Relaxed structures from a DFT study of As on N's site next to Ca on Ga's site in GaN (P63mc)

They can include metastable forms, forms that only their symmetry keeps from distorting, and reference structures, such as a clean host or a free molecule. Many lattices were held, and may come from another functional. Learned potentials proposed many of the starting structures, and made any amorphous part.

A supercell with the defect (1 As, 1 Ca, 77 Ga and 77 N atoms, charge +3), relaxed in r2SCAN:
156
Lattice="11.1438 -2.7574 5.1846 -1.592 -8.2721 10.3692 6.3679 -5.5148 -10.3692" pbc="T T T"
N 7.956 -6.441 -8.43
Ga 6.356 -7.34 -7.781
N 6.362 -7.29 -5.832
N 9.582 -7.276 -5.828
N 12.742 -7.346 -5.834
N 4.761 -4.566 -5.83
Ga 6.33 -9.108 -5.196
Ga 9.616 -9.077 -5.171
Ga 4.761 -6.425 -5.186
Ga 7.964 -6.42 -5.184
Ga 11.176 -6.416 -5.207
N 6.361 -9.193 -3.243
N 9.555 -9.177 -3.224
N 12.726 -9.199 -3.241
N 15.905 -9.184 -3.227
N 4.778 -6.456 -3.234
N 7.97 -6.432 -3.227
N 11.158 -6.408 -3.196
N 3.169 -3.757 -3.239
N 6.361 -3.683 -3.23
Ga 4.763 -10.098 -2.591
Ga 7.947 -10.096 -2.597
Ga 11.143 -10.104 -2.582
Ga 14.322 -10.11 -2.587
Ga 6.374 -7.356 -2.594
Ga 12.741 -7.383 -2.568
Ga 9.554 -7.339 -2.567
Ga 15.906 -7.348 -2.603
Ga 4.785 -4.637 -2.592
Ga 7.955 -4.606 -2.598
Ga 3.153 -1.976 -2.582
N 6.35 -12.902 -0.67
N 7.945 -10.133 -0.656
N 3.174 -1.846 -0.674
N 11.115 -10.157 -0.639
N 4.773 -10.116 -0.633
N 14.342 -10.132 -0.643
N 12.724 -7.538 -0.631
N 3.206 -7.37 -0.622
N 9.566 -7.364 -0.618
N 6.391 -7.347 -0.642
N 4.792 -4.605 -0.646
N 8.004 -4.597 -0.644
Ga 4.762 -11.957 -0.008
Ga 7.937 -11.967 -0.008
Ga 11.121 -11.973 0.012
Ga 14.322 -11.949 0.004
Ga 12.734 -9.319 0.019
Ga 3.182 -9.203 0.02
Ga 6.367 -9.19 -0.015
Ga 9.535 -9.233 -0.003
Ga 14.259 -6.56 -0.001
Ga 4.792 -6.444 0.002
Ga 7.979 -6.447 0.022
Ga 3.2 -3.688 -0.002
Ga 6.36 -3.684 0.004
Ga 1.575 -0.945 -0.002
Ga 11.191 -6.694 0.155
N 9.551 -14.706 1.94
N 4.767 -11.961 1.939
N 7.943 -11.973 1.94
N 6.364 -9.193 1.936
N 9.536 -9.23 1.942
N 6.371 -3.681 1.944
N 3.206 -3.645 1.933
N 11.136 -11.968 1.96
N 14.319 -11.963 1.954
N 3.144 -9.212 2.012
N 12.741 -9.244 1.965
N 1.621 -6.393 1.952
N 4.776 -6.433 1.957
N 7.956 -6.449 1.964
N 9.541 -3.701 1.955
N 11.107 -6.565 2.077
Ga 4.781 -10.125 2.536
Ga 1.6 -4.533 2.539
Ga 6.352 -12.883 2.58
Ga 9.544 -12.873 2.585
Ga 12.735 -12.877 2.592
Ga 7.948 -10.135 2.559
Ga 11.137 -10.125 2.587
Ga 14.336 -10.139 2.606
Ga 6.358 -7.36 2.583
Ga 9.495 -7.426 2.643
Ga 12.734 -7.436 2.648
Ga 3.182 -7.345 2.57
Ga 4.77 -4.586 2.578
Ga 7.929 -4.621 2.606
Ga 3.185 -1.82 2.587
Ga 6.362 -1.842 2.581
Ga 11.05 -4.716 2.66
N 14.321 -15.633 4.541
N 6.361 -12.864 4.535
N 12.745 -12.872 4.547
N 4.924 -10.162 4.494
N 8.019 -10.119 4.515
N 11.173 -10.081 4.533
N 6.365 -7.349 4.544
N 7.961 -4.595 4.544
N 4.785 -4.547 4.532
N 1.641 -4.33 4.486
N 9.562 -12.844 4.558
N 9.532 -7.364 4.576
N 12.751 -7.357 4.577
N 3.196 -7.304 4.558
N 11.123 -4.614 4.569
Ga 7.939 -11.939 5.133
Ga 11.175 -11.908 5.119
Ga 1.613 -6.059 5.098
Ga 12.734 -14.709 5.182
Ga 4.775 -11.981 5.192
Ga 6.515 -9.178 5.178
Ga 9.587 -9.193 5.192
Ga 12.769 -9.193 5.194
Ga 11.134 -6.457 5.195
Ga 7.963 -6.423 5.202
Ga 4.827 -6.342 5.184
Ga 6.389 -3.658 5.186
Ga 9.54 -3.675 5.201
Ga 3.791 -8.98 5.278
Ca 1.308 -8.454 5.621
N 12.715 -14.717 7.131
N 7.93 -11.92 7.126
N 11.146 -11.864 7.085
N 3.158 -9.198 7.086
N 6.347 -9.185 7.125
N 9.534 -9.171 7.127
N 1.56 -6.451 7.079
N 4.764 -6.432 7.128
N 7.943 -6.428 7.14
N 11.128 -6.419 7.135
Ga 9.559 -12.805 7.445
Ga 12.651 -12.884 7.747
Ga 4.789 -10.139 7.805
Ga 7.961 -10.078 7.769
Ga 11.152 -10.023 7.783
Ga -0.1 -7.327 7.784
Ga 3.181 -7.307 7.803
Ga 6.365 -7.34 7.783
Ga 9.543 -7.334 7.78
N 12.175 -13.102 9.635
N 4.776 -10.114 9.731
N 7.967 -10.053 9.717
N 11.224 -9.774 9.657
N 3.162 -7.372 9.722
N 6.352 -7.343 9.727
N 9.539 -7.297 9.726
As 10.411 -12.74 10.217
Ga 9.586 -9.133 10.348
Ga 7.808 -11.791 10.433
Ga 3.172 -9.201 10.367
Ga 6.349 -9.152 10.375
N 10.994 -12.111 12.225
N 6.361 -9.203 12.317
N 9.511 -9.183 12.305
Ga 7.942 -10.106 12.973
